First-principles data

We ran r²SCAN on a Ga atom (bonded to 4 O; 2.63 Å from the defect) at interstitial H (charge -1; as H on metal; nearest metals Ga at 1.5 Å, Ga at 2.6 Å, Ga at 2.6 Å, Ga at 2.7 Å and Ga at 3.4 Å) in amorphous Ga2O3 (remark: such values missed their lab check; a learned potential made the glass; usually not the lowest form at this charge) and found that its nuclear quadrupole coupling constant C_Q of ⁷¹Ga is -17.3 MHz and its electric-field-gradient (EFG) asymmetry η is 0.77. We ran r²SCAN with semicore states on a Ga atom (bonded to 4 O at 1.79 to 1.91 Å) in amorphous indium gallium oxide with an atomic In:Ga ratio of 1:5 (quenched, defect-free, sample ID 8) (remark: such values missed their lab check; a learned potential made the glass) and found that its nuclear quadrupole coupling constant C_Q of ⁷¹Ga is -22.6 MHz. When a Ga atom (bonded to 4 O at 1.83 to 1.87 Å) in a-InGaZnO (In:Ga:Zn = 1:4:1) (quenched, defect-free, sample ID 4) is calculated with r²SCAN with semicore states (remark: such values missed their lab check; a learned potential made the glass), the nuclear quadrupole coupling constant C_Q of ⁷¹Ga is -11.7 MHz. When a Ga atom (bonded to 4 O at 1.84 to 1.92 Å) (the lower in coupling of 2 such) in a-InGaZnO (In:Ga:Zn = 2:3:1) (quenched, defect-free, sample ID 6) is calculated with r²SCAN with semicore states (remark: such values missed their lab check; a learned potential made the glass), the nuclear quadrupole coupling constant C_Q of ⁷¹Ga is 21.7 MHz. When a Ga atom (bonded to 4 O; to 5 O without the defect; 2.37 Å from the defect) at an O vacancy holding one H (charge +1; as H on metal; the missing O was bonded to 2 Ga and 1 Zn; nearest metals Ga at 2.1 Å, Zn at 2.3 Å, Ga at 2.4 Å, Ga at 3.0 Å and Zn at 3.2 Å) in amorphous gallium zinc oxide with an atomic Ga:Zn ratio of 1:2 is calculated with r²SCAN (remark: such values missed their lab check; a learned potential made the glass; includes a lasting rearrangement of the glass), the nuclear quadrupole coupling constant C_Q of ⁷¹Ga is 31.7 MHz and the electric-field-gradient (EFG) asymmetry η is 0.18. We ran LAK on r²SCAN geometries on a Ga atom (neighbours O at 1.82, 1.86 and 1.90 Å; H at 1.53 Å; nearest metal In at 3.00 Å; 1.53 Å from the defect) at an O vacancy holding one H (charge -1; as H on metal; the missing O was bonded to 2 In and 2 Ga; nearest metals In at 1.6 Å, In at 2.0 Å, Ga at 2.2 Å, Ga at 3.0 Å and Ga at 3.3 Å) in amorphous indium gallium oxide with an atomic In:Ga ratio of 2:1 (remark: such values missed their lab check; a learned potential made the glass; it may ionize in a larger cell; metals trap two of the electrons, and in HSE06 such forms are almost never as stable as charge +1; includes a lasting rearrangement of the glass) and found that its nuclear quadrupole coupling constant C_Q of ⁷¹Ga is 24.5 MHz and its electric-field-gradient (EFG) asymmetry η is 0.62. When a Ga atom (bonded to 5 O; 3.94 Å from the defect) at an O vacancy (charge 0; the missing O was bonded to 3 Ga; nearest metals Ga at 1.6 Å, Ga at 2.0 Å, Ga at 2.1 Å, In at 3.3 Å and Ga at 3.4 Å) in amorphous In-Ga oxide (In:Ga = 1:2) is calculated with HSE06 on r²SCAN geometries (remark: such values missed their lab check; a learned potential made the glass; includes a lasting rearrangement of the glass), the nuclear quadrupole coupling constant C_Q of ⁷¹Ga is -24.7 MHz. When a Ga atom (bonded to 4 O; 3.69 Å from the defect) at an O vacancy (charge +2; the missing O was bonded to 3 Ga; nearest metals Ga at 1.8 Å, Ga at 2.0 Å, Ga at 2.4 Å, Ga at 3.2 Å and Ga at 3.2 Å) in amorphous Ga-Zn oxide (Ga:Zn = 5:1) is calculated with r²SCAN (remark: such values missed their lab check; a learned potential made the glass), the nuclear quadrupole coupling constant C_Q of ⁷¹Ga is 18.4 MHz and the electric-field-gradient (EFG) asymmetry η is 0.50. We ran HSE06 on r²SCAN geometries on a Ga atom (bonded to 4 O; 3.20 Å from the defect) at interstitial H (charge -1; as a hydroxyl; nearest metals Zn at 2.4 Å, Ga at 2.5 Å, Ga at 2.6 Å, Zn at 2.7 Å and Ga at 3.0 Å) in amorphous gallium zinc oxide with an atomic Ga:Zn ratio of 1:1 (remark: such values missed their lab check; a learned potential made the glass; metals trap two of the electrons; includes a lasting rearrangement of the glass; the sign means little, as η is near 1) and found that its nuclear quadrupole coupling constant C_Q of ⁷¹Ga is -26.8 MHz. When a Ga atom (bonded to 5 O; 3.51 Å from the defect) at interstitial H (charge -1; as a hydroxyl; nearest metals Ga at 2.4 Å, Ga at 2.6 Å, Ga at 2.8 Å, Ga at 2.9 Å and Ga at 3.1 Å) in amorphous gallium zinc oxide with an atomic Ga:Zn ratio of 2:1 is calculated with r²SCAN (remark: such values missed their lab check; a learned potential made the glass; metals trap two of the electrons), the nuclear quadrupole coupling constant C_Q of ⁷¹Ga is 19.9 MHz and the electric-field-gradient (EFG) asymmetry η is 0.55. When a Ga atom (bonded to 4 O; 2.80 Å from the defect) at interstitial H (charge -1; as a hydroxyl; nearest metals Ga at 2.3 Å, Zn at 2.5 Å, Ga at 2.5 Å, Ga at 2.8 Å and Zn at 3.0 Å) in a-InGaZnO (In:Ga:Zn = 1:1:2) is calculated with LAK on r²SCAN geometries (remark: such values missed their lab check; a learned potential made the glass; metals trap two of the electrons, and in HSE06 such forms are almost never as stable as charge +1; includes a lasting rearrangement of the glass), the nuclear quadrupole coupling constant C_Q of ⁷¹Ga is -13.0 MHz. We ran LAK on r²SCAN geometries on a Ga atom (bonded to 5 O at 1.82 to 2.32 Å) in amorphous In-Ga oxide (In:Ga = 1:1) (defect-free, quenched sample 8) (remark: such values missed their lab check; a learned potential made the glass) and found that its nuclear quadrupole coupling constant C_Q of ⁷¹Ga is 20.4 MHz.